Simulation summary

Compound  Space group  System  Method  Remark  Result
STHs (O-O peroxide defect, q = +2) in a-In-Ga-O (In/Ga = 1/2)  -  on atoms within a few Å of an O site at the top of the valence band, originally bonded to Ga at 1.81 Å, Ga at 1.86 Å, Fermi level at the conduction band minimum, against the perfect film  DD-PBE0  a learned potential made the glass; not checked against measurements, and a related check on crystals missed; one site in one model  formation energy in charge state +2 4.59 eV
amorphous oxide with a metal composition of In:Ga:Zn = 4:2:3  -  O atom (bonded to 1 In, 1 Ga and 1 Zn at 1.83 to 2.10 Å), defect-free, quenched sample 4  r2SCAN with semicore states  such values missed their lab check; a learned potential made the glass  ¹⁷O quadrupole coupling constant (C_Q) 4.73 MHz
alpha-quartz SiO2  P3221  C_{Si}–V_{O} center, charge +1, spin 1/2, about C1 symmetry, nucleus: O with 1 C at 1.28 Å and 1 Si at 1.71 Å, 4.05 Å from the atom with the most spin  r2SCAN on HSE06 geometries  this charge is never the stable one; in a test radical the isotropic part was over 25% off the all-electron value  Fermi contact hyperfine coupling a_iso of ¹⁷O -4.57 MHz; ¹⁷O axial hyperfine parameter b with A∥ = a + 2b -0.60 MHz
α-PbO2-type TiO2 with 4 Ga for Ti and 2 O vacancies in 8 formula units  -  lowest arrangement found, stress-free, space group P-1  HSE06 on r2SCAN+rVV10 geometries  not checked against measurements; the α-PbO2-type cell is probably only metastable; the α-PbO2-type cell is partly reconstructed; the α-PbO2-type cell's phonons weren't tested  theoretical band-gap energy 4.5 eV